monoclinic ordered Mo₀.₅W₀.₅Ni₂Si₃ in Pm, monoclinic was studied in BLYP, where its near-Fermi-level density of states (DOS, window half-width ≈ 0.4 eV) equals 0.301 states/eV per atom and its mixing enthalpy with respect to Pmc21 MoNi₂Si₃ and Pmc21 WNi₂Si₃ equals -0.133 meV per atom.
Within HSE06, tetragonal HfTi₂NbN₄ in P4mm, tetragonal is found to have a near-Fermi-level density of states (DOS, window half-width ≈ 0.4 eV) of 0.324 states/eV per atom.
Within OFR2, tetragonal Hf₄GaSi in I422, tetragonal is found to have a near-Fermi-level density of states (DOS, window half-width ≈ 0.4 eV) of 0.738 states/eV per atom.
Within PBEsol, tetragonal Sc₄Ge₂Sb in I4̄2d, tetragonal is found to have a near-Fermi-level density of states (DOS, window half-width ≈ 0.4 eV) of 0.736 states/eV per atom.
rhombohedral Ti₃W₃Al₂ in R32, rhombohedral was studied in HSE06, where its near-Fermi-level density of states (DOS, window half-width ≈ 0.4 eV) equals 0.663 states/eV per atom.
Within optB88-vdW, trigonal LuRhSn in P31m, trigonal is found to have a near-Fermi-level density of states (DOS, window half-width ≈ 0.4 eV) of 0.552 states/eV per atom.
Ta2Mo5 in R-3m was studied in HSE06, where its near-Fermi-level density of states (DOS, window half-width ≈ 0.4 eV) equals 0.384 states/eV per atom.
simple cubic polonium was studied in WC, where its near-Fermi-level density of states (DOS, window half-width ≈ 0.4 eV) equals 0.581 states/eV per atom, its G_VRH equals 11.71 GPa, its modulus of elasticity (Hill average) equals 32.69 GPa, its c11 equals 115.8 GPa, its c12 equals 20.87 GPa and its c44 equals 2.00 GPa.
Within r2SCAN, the point defect Sb_P (8-fold site) in tetragonal La₂ScRh₄P₃ in P4̄m2, tetragonal (on 1 of 12 sublattice sites) is found to have a near-Fermi-level density of states (DOS, window half-width ≈ 0.4 eV) of 0.574 states/eV per atom.
Within optPBE-vdW, the point defect P_Te in trigonal Sc₆RuTe₂ in P31m, trigonal (on 1 of 6 sublattice sites) is found to have a near-Fermi-level density of states (DOS, window half-width ≈ 0.4 eV) of 0.948 states/eV per atom.
The neutral point defect V_Ca in tetragonal Ca₂AuCu₃Ge₄ in P4̄m2, tetragonal (30-site supercell) was studied in HSE06, where its near-Fermi-level density of states (DOS, window half-width ≈ 0.4 eV) equals 0.358 states/eV per atom.
A neutral Fe-on-Pt antisite in Fe2Pt in Fd-3m (24-atom cell) was studied in optB88-vdW, where its near-Fermi-level density of states (DOS, window half-width ≈ 0.4 eV) equals 0.946 states/eV per atom, its spin polarization near the Fermi level equals -8.08 %, its total spin moment per cell equals 42.25 Bohr magnetons and its maximum atom-resolved spin moment equals 2.815 Bohr magnetons.
Within MS-PBEl, the point defect Zn_Mg in hexagonal MgNi₂Cu₃ in P6/mmm, hexagonal (on 1 of 6 sublattice sites) is found to have a near-Fermi-level density of states (DOS, window half-width ≈ 0.4 eV) of 0.686 states/eV per atom.
Within r2SCAN, monoclinic NbCr₂Se₆ in C2/m, monoclinic is found to have a near-Fermi-level density of states (DOS, window half-width ≈ 0.4 eV) of 0.367 states/eV per atom, a spin polarization near the Fermi level of 43.64 % and a maximum atom-resolved spin moment of 2.854 Bohr magnetons.
tetragonal Pt₉CuSn₂ in P4/mmm, tetragonal was studied in HISS, where its near-Fermi-level density of states (DOS, window half-width ≈ 0.4 eV) equals 0.501 states/eV per atom.
A neutral W vacancy (site 2 of 2) in TaW4Ir5 in P4/mmm (40-atom cell) was studied in MS0, where its near-Fermi-level density of states (DOS, window half-width ≈ 0.4 eV) equals 0.592 states/eV per atom.
Cd substituting for Ge (next to 6 Pd and 3 Ti) in TiPdGe in P-62m (1 in 9) was studied in LDA (remark: doubtful: the average over energy may be far from the value at the Fermi level itself, and can even change the other way), where its near-Fermi-level density of states (DOS, window half-width ≈ 0.4 eV) equals 0.709 states/eV per atom.
Mg3Zr in P4/mmm was studied in PBEsol, where its near-Fermi-level density of states (DOS, window half-width ≈ 0.4 eV) equals 0.594 states/eV per atom.
Within MS0, the point defect Sn_Ga (4-fold site) in orthorhombic YRh₂Ga₂ in Cmme, orthorhombic (on 1 of 12 sublattice sites) is found to have a near-Fermi-level density of states (DOS, window half-width ≈ 0.4 eV) of 0.469 states/eV per atom.
Within r2SCAN, the point defect Pt_Ni (site 3 of 4) in tetragonal Fe₂PdNi₉ in P4/mmm, tetragonal (on 1 of 36 sublattice sites) is found to have a near-Fermi-level density of states (DOS, window half-width ≈ 0.4 eV) of 0.776 states/eV per atom, a spin polarization near the Fermi level of -63.47 %, a total spin moment per cell of 51.4 Bohr magnetons and a maximum atom-resolved spin moment of 3.197 Bohr magnetons.
tetragonal Ca₂PdZn₇ in P4̄m2, tetragonal was studied in PBEsol (remark: doubtful), where its near-Fermi-level density of states (DOS, window half-width ≈ 0.4 eV) equals 0.396 states/eV per atom.
monoclinic ordered HfS₁.₂Se₀.₄Te₀.₄ in Cm, monoclinic was studied in rVV10 (remark: doubtful: it relaxed to a cell whose proportions differ from the given one's by over 8%), where its near-Fermi-level density of states (DOS, window half-width ≈ 0.4 eV) equals 0.141 states/eV per atom.
Within r2SCAN+SOC, the point defect Br_Te (5-fold site) in orthorhombic Sc₃Te₄ in Cmmm, orthorhombic (on 1 of 16 sublattice sites) is found to have a near-Fermi-level density of states (DOS, window half-width ≈ 0.4 eV) of 0.451 states/eV per atom.
Au substituting for Ag (site 1 of 3) in Ag5Cu4 in R3 (20% Au) was studied in HSE12s, where its near-Fermi-level density of states (DOS, window half-width ≈ 0.4 eV) equals 0.233 states/eV per atom.
Within HSE06, Hf5Si3 in P63/mcm is found to have a near-Fermi-level density of states (DOS, window half-width ≈ 0.4 eV) of 0.346 states/eV per atom.
Within LDA, the point defect C_P (site 2 of 2) in triclinic La₆As₂P₃S in P1̄, triclinic (on 1 of 9 sublattice sites) is found to have a near-Fermi-level density of states (DOS, window half-width ≈ 0.4 eV) of 0.193 states/eV per atom.
Within HISS, NbMo3S4Se4 in P-6m2 is found to have a near-Fermi-level density of states (DOS, window half-width ≈ 0.4 eV) of 0.168 states/eV per atom.
The point defect Zn_Al in tetragonal TiMo₅Al₂ in P4̄m2, tetragonal (Zn doping level: 12.5%) was studied in HSE06, where its near-Fermi-level density of states (DOS, window half-width ≈ 0.4 eV) equals 0.454 states/eV per atom.
The point defect Hf_Zr (8-fold site) in hexagonal Zr₅Si₃N in P6₃/mcm, hexagonal (on 1 of 20 sublattice sites) was studied in r2SCAN+D3(BJ), where its near-Fermi-level density of states (DOS, window half-width ≈ 0.4 eV) equals 0.398 states/eV per atom.
Within PBEsol, the neutral point defect Pt_Au in rhombohedral Sc₄Pt₂AuAg in R3̄m, rhombohedral (32-site supercell) is found to have a near-Fermi-level density of states (DOS, window half-width ≈ 0.4 eV) of 0.744 states/eV per atom.
In substituting for Ge in W3Mo2Ge2Si8 in C2/m (1 in 6) was studied in HSE06, where its near-Fermi-level density of states (DOS, window half-width ≈ 0.4 eV) equals 0.127 states/eV per atom.
tetragonal Zr₅TaSi₄ in P4/m, tetragonal was studied in r2SCAN, where its near-Fermi-level density of states (DOS, window half-width ≈ 0.4 eV) equals 0.587 states/eV per atom.